DFT results

With DFT (r2SCAN), we obtain for CaMgAg (Pnma) a ρ × λ (worst axis) of 18.4 ×10⁻¹⁶ Ω m².

With DFT (r2SCAN), we obtain for Hf₃Rh₉Si₂Y₃ (P-62m) a ρ × λ (worst axis) of 87.8 ×10⁻¹⁶ Ω m².

With DFT (r2SCAN), we obtain for Sr3Ga4Al7 (C2/m) a ρ × λ (worst axis) of 31.2 ×10⁻¹⁶ Ω m².

With DFT (r2SCAN), we obtain for MgRhSrZn₂ (P4/mmm) a ρ × λ (worst axis) of 18.4 ×10⁻¹⁶ Ω m².

With DFT (r2SCAN), we obtain for Au₂Mg₄Pt (R-3m) a ρ × λ (worst axis) of 19.3 ×10⁻¹⁶ Ω m².

With DFT (r2SCAN), we obtain for Cr₂GaW (P4/mmm) a ρ × λ (worst axis) of 52.8 ×10⁻¹⁶ Ω m² and a transport spin polarization of -4 %.

Calculations on Hf3TiN2 (Amm2) with DFT (r2SCAN) yield a ρ × λ (worst axis) of 27.6 ×10⁻¹⁶ Ω m².

Calculations on CNb₃Zn (Cmcm) with DFT (r2SCAN) yield a ρ × λ (worst axis) of 26.5 ×10⁻¹⁶ Ω m².

With DFT (r2SCAN), we obtain for DyPd₂Si (Pnma) a ρ × λ (worst axis) of 49.1 ×10⁻¹⁶ Ω m².

Calculations on Ag₅BaSn₇ (Imm2) with DFT (r2SCAN) yield a ρ × λ (worst axis) of 23.4 ×10⁻¹⁶ Ω m².

With DFT (r2SCAN), we obtain for CoLa₆Rh₂ (P2₁/c) a ρ × λ (worst axis) of 29.6 ×10⁻¹⁶ Ω m² and a transport spin polarization of 5 %.

With DFT (r2SCAN), we obtain for Cu₅Pd₄Rh (P4/mmm) a ρ × λ (worst axis) of 12.9 ×10⁻¹⁶ Ω m² and a transport spin polarization of 33 %.